First-principles data

- hexagonal Ru (P63/mmc), solute element In at the (0001)-oriented free surface, unreconstructed, with the B step (close-packed, with a triangular microfacet), on the vicinal (01-19) surface with terraces 10.5 Å wide on average, between A and B steps in turn, one In per 8.1 Å of step, with In as an adatom on the terrace, in an fcc hollow: PBEsol (remark: not checked against measurements; on a coarse k-mesh) energy above the most favorable adatom position on the terrace 0.06 eV